Zn₂CdMgSe₄ (space group No. 121) | HSE | theoretical minimum direct band gap 2.35 eV | bandgap calculated with spin–orbit coupling (SOC) 2.21 eV | mass per unit volume 4.78 g cm⁻³ | E_compound − E_competing phases 15 meV/atom
PbS (lead sulfide) (space group No. 63), interstitial Cl atom | r2SCAN+rVV10, against HSE06's band edges | donor level below the CBM 0.23 eV | defect acceptor level above the valence band edge 1.38 eV | deepest defect energy level (above the VBM or below the CBM, whichever is closer) 0.23 eV
Th₃Si₂ (2 0 1) (space group No. 127) | RPBE | E_ads(H) from RPBE -0.76 eV
Pd₂EuSi₂ (space group No. 139) | r²SCAN | particle elongation (Gibbs–Wulff construction) 1 | flatness of the equilibrium crystal habit 1.13 | area fraction of the dominant facet family in the Wulff shape 44 % | area-weighted mean surface energy from the Wulff construction 1.19 J m⁻² | formation energy E_f of 5 nm NPs -0.683 eV/atom | sphericity (Wulff construction) 0.94
NbTaCu₆Te₈ (1 0 0) (space group No. 115) | r2SCAN+rVV10 | surface formation energy 0.71 J m⁻²
ZrSi₂O₆ (space group No. 15) | DD-r2SCANH with spin-orbit coupling | theoretical E_gap 8.80 eV
La27Ir17Au (space group P1), (101) surface | r²SCAN | surface formation energy 0.78 J m⁻²
Mn₂Sr₂O₅ (space group No. 55) | r2SCAN+U | K_0 121 GPa
X2-scandium oxyorthosilicate (space group No. 15) | HSE | mean atomic volume 11.8 Å³ per atom
V₄SrO₉ (space group No. 85) | r2SCANh | maximum atomic magnetic moment μ_max 0.69 Bohr magnetons | spontaneous magnetization 0.00 T | min(E_non-FM) − E_FM -5 meV per magnetic atom
beta-germanium nitride (space group No. 176), neutral N vacancy, in the nitrogen-rich limit | r²SCAN | E_form 3.07 eV
CdHgAsBr (space group No. 51) | vdW-DF3-opt2 | net magnetic moment μ 0.00 μ_B/atom